Calculated properties

DFT (PBE) predicts that B4 Fe1 Tm2 (Ibam) has a ΔE$_{f}$ of 0.01 eV atom⁻¹.
PBE+D3(BJ) gives GaB5P6 (Cm) (remark: doubtful: it includes the strain energy of another functional's geometry) a ΔE$_{f}$ of -0.30 eV atom⁻¹.
DFT (PBEsol) predicts that La2YAlO6 (P4/mmm) has a ΔE$_{f}$ of -3.15 eV atom⁻¹.
DFT (PBE) gives Al1 C2 In1 Ti4 (P-6m2) a ΔE$_{f}$ of -0.73 eV atom⁻¹.
DFT (PBE) gives a free-standing 2D crystal of ordered ZrSe$_{1.5}$S$_{0.5}$ a ΔE$_{f}$ of -1.42 eV atom⁻¹.
PBEsol+D3 predicts that Bi1 Mg2 Rb2 Sb1 (P4mm) has a ΔE$_{f}$ of -0.56 eV atom⁻¹.
DFT (PBE) predicts that Ag1 Au3 S2 (C2/m) has a ΔE$_{f}$ of 0.09 eV atom⁻¹.
RPBE gives In2 Mg2 O5 (P6$_{3}$/mmc) (remark: doubtful: it includes the strain energy of another functional's geometry) a ΔE$_{f}$ of -1.92 eV atom⁻¹.